MgTe in F-43m, +1% uniaxial strain along [001] by DFT-r2SCAN => density 3.725 g/cm³, mean distance to the nearest neighbour 2.802 Å, shortest distance from Mg to its first shell of neighbours 2.802 Å, longest distance from Mg to its first shell of neighbours 2.802 Å, mean transverse strain -0.395 % [lab value: unstrained MgTe (wurtzite, P63mc): density 3.86 g/cm³ (calculated (X-ray) density)]
La3ZnCdSn2 in Imm2 by DFT-r2SCAN => density 6.597 g/cm³, mean distance to the nearest neighbour 2.958 Å, lattice constant a 4.540 Å, lattice constant b 4.652 Å, lattice constant c 19.83 Å, mean distance from Zn to its 3 nearest neighbours 2.657 Å
RbFeTe2 in C2/c by DFT-HSE06 => density 4.354 g/cm³, mean distance to the nearest neighbour 2.886 Å, lattice constant a 8.096 Å, lattice constant b 13.06 Å, lattice constant c 6.224 Å, β of the conventional cell 113.2 °
GaAl3Sb4 in Amm2 by DFT-r2SCAN => density 4.514 g/cm³, mean distance to the nearest neighbour 2.667 Å, lattice constant a 4.364 Å, lattice constant b 8.723 Å, lattice constant c 12.32 Å, mean distance from the Sb site to its 4 nearest neighbours 2.670 Å
Cd3HgSe4 in R3m by DFT-r2SCAN => density 6.106 g/cm³, mean distance to the nearest neighbour 2.659 Å, lattice constant a 4.348 Å, lattice constant c 42.53 Å, mean distance from the Se site to its 4 nearest neighbours 2.661 Å
YNiSb in F-43m, -3.6% biaxial strain in the (001) plane by DFT-PBEsol => density 7.664 g/cm³, mean distance to the nearest neighbour 2.668 Å, shortest distance from Y to its first shell of neighbours 2.668 Å, longest distance from Y to its first shell of neighbours 2.668 Å, strain normal to the (001) plane 1.891 %
ZnPbP2 in I-42d by DFT-PBEsol => density 5.906 g/cm³, mean distance to the nearest neighbour 2.425 Å, lattice constant a 5.708 Å, lattice constant c 11.55 Å, mean distance from the Pb site to its 4 nearest neighbours 2.612 Å
Sc2AsPSe8 in P1 by rVV10 => density 4.398 g/cm³, mean distance to the nearest neighbour 2.397 Å, lattice constant a 6.388 Å, lattice constant b 6.396 Å, lattice constant c 7.895 Å, mean distance from the Sc site to its 4 nearest neighbours 2.732 Å
Hf2Nb2NiPd in P4mm by DFT-r2SCAN => density 11.25 g/cm³, mean distance to the nearest neighbour 2.717 Å, mean distance from Pd to its 14 nearest neighbours 2.983 Å, mean distance from Ni to its 14 nearest neighbours 2.962 Å
IrBiTe in Pca21 by DFT-r2SCAN => density 12.40 g/cm³, mean distance to the nearest neighbour 2.701 Å, lattice constant a 6.569 Å, lattice constant b 6.566 Å, lattice constant c 6.568 Å, mean distance from the Bi site to its 4 nearest neighbours 2.796 Å [lab value: IrBiTe (pyrite type, Pa-3): density 12.79 g/cm³ (298 K, X-ray density)]
LiFeI4 in I-4 by DFT-r2SCAN (remark: not the ground state) => density 3.906 g/cm³, mean distance to the nearest neighbour 2.596 Å, lattice constant a 6.422 Å, lattice constant c 11.76 Å, mean distance from the I site to its 2 nearest neighbours 2.672 Å
Ge by DFT-r2SCAN => density 5.279 g/cm³, mean distance to the nearest neighbour 2.457 Å, lattice constant a 5.675 Å, mean distance from the Ge site to its 4 nearest neighbours 2.457 Å [lab value: density 5.35 g/cm³ (diamond type), a = 5.658 Å (diamond, table headed low temperature)]
CsRbIn2Br6 in Cm by DFT-r2SCAN => density 3.563 g/cm³, mean distance to the nearest neighbour 2.783 Å, lattice constant a 15.77 Å, lattice constant b 9.224 Å, lattice constant c 6.477 Å, β of the conventional cell 113.4 °
BaSrIn4O8 in P-31m by DFT-HSE06 => density 5.474 g/cm³, mean distance to the nearest neighbour 2.141 Å, lattice constant a 5.837 Å, lattice constant c 8.351 Å, mean distance from the In site to its 4 nearest neighbours 2.039 Å
Sr2TiPbO6 in Fm-3m by DFT-r2SCAN => density 6.516 g/cm³, mean distance to the nearest neighbour 2.147 Å, lattice constant a 8.125 Å, mean distance from the Sr site to its 12 nearest neighbours 2.874 Å
TiAuAl in P-6m2 by DFT-r2SCAN => density 9.099 g/cm³, mean distance to the nearest neighbour 2.655 Å, lattice constant a 4.357 Å, lattice constant c 3.018 Å, mean distance from the Ti site to its 14 nearest neighbours 2.945 Å
HfZrCu2 in P4mm by DFT-r2SCAN => density 9.691 g/cm³, mean distance to the nearest neighbour 2.694 Å, lattice constant a 3.278 Å, lattice constant c 6.327 Å, mean distance from the Cu site to its 14 nearest neighbours 2.933 Å
Ba3CoN2O in P4/mmm by DFT-r2SCAN => density 5.609 g/cm³, mean distance to the nearest neighbour 2.311 Å, lattice constant a 4.062 Å, lattice constant c 9.241 Å, mean distance from the Co site to its 2 nearest neighbours 1.769 Å
Sr2IrCuN2 in Pmmm by DFT-r2SCAN => density 7.070 g/cm³, mean distance to the nearest neighbour 2.134 Å, lattice constant a 3.740 Å, lattice constant b 3.764 Å, lattice constant c 7.658 Å, mean distance from the Sr site to its 4 nearest neighbours 2.681 Å
Ti2NiAl8 in P4/mmm by DFT-r2SCAN => density 3.651 g/cm³, mean distance to the nearest neighbour 2.610 Å, lattice constant a 4.011 Å, lattice constant c 10.47 Å, mean distance from the Ti site to its 12 nearest neighbours 2.811 Å
Cu2CaGeS2Te2 in Fmm2 by DFT-r2SCAN => density 4.788 g/cm³, mean distance to the nearest neighbour 2.409 Å, lattice constant a 8.254 Å, lattice constant b 8.946 Å, lattice constant c 10.51 Å, mean distance from the Ca site to its 4 nearest neighbours 2.945 Å
Cu2InGaSe4 in I-42m by DFT-r2SCAN => density 5.632 g/cm³, mean distance to the nearest neighbour 2.441 Å, lattice constant a 5.709 Å, lattice constant c 11.36 Å, mean distance from the Se site to its 4 nearest neighbours 2.471 Å
La2TeSeS in P2/m by r2SCAN+D3(BJ) => density 5.065 g/cm³, mean distance to the nearest neighbour 2.962 Å, lattice constant a 7.678 Å, lattice constant b 4.450 Å, lattice constant c 10.11 Å, β of the conventional cell 101.4 °
TiSiO4 in I-4m2 by DFT-HSE06 => density 3.893 g/cm³, mean distance to the nearest neighbour 1.791 Å, lattice constant a 3.590 Å, lattice constant c 9.265 Å, mean distance from the Si site to its 6 nearest neighbours 1.794 Å